ωB97X-D3(BJ) predicts that gaseous W(CO)4(SMe2)⁺ (doublet, cation of: tetracarbonyl(dimethyl sulfide)tungsten) has a maximum C–W–S valence angle of 135 deg.